DFT results

When ordered Hf₀.₅Zr₀.₂₅Ti₀.₂₅S₂ (P-42m) is calculated with mBJ (remark: doubtful), the hole effective mass (harmonic mean over directions) is 0.748 m_e.